Simulation summary

tetragonal Al3Ni2Fe (P4/mmm) was studied in DFT (r2SCAN), where its imaginary part of the dielectric constant due to interband transitions at 0.5 eV equals 49, its imaginary part of the dielectric constant due to interband transitions at 0.75 eV equals 36, its imaginary part of the dielectric constant due to interband transitions at 1 eV equals 25, its imaginary part of the dielectric constant due to interband transitions at 1.25 eV equals 23, its imaginary part of the dielectric constant due to interband transitions at 1.5 eV equals 17 and its imaginary part of the dielectric constant due to interband transitions at 2 eV equals 14.

cubic Rh4SrSb12 (Im-3) was studied in DFT (r2SCAN), where its imaginary part of the dielectric constant due to interband transitions at 3 eV equals 23 and its imaginary part of the dielectric constant due to interband transitions at 5 eV equals 8.3.